Calculated properties

We ran LDA on cubic Ta$_4$InTe$_4$Se$_4$ [F-43m] and found that its calculated E$_g$ is 0.00 eV.
We ran revPBE on the (101) facet of tetragonal barium iron phosphide BaFe$_2$P$_2$ [I4/mmm] (14.5 Å thick layer) (remark: doubtful) and found that its calculated E$_g$ is 0.00 eV.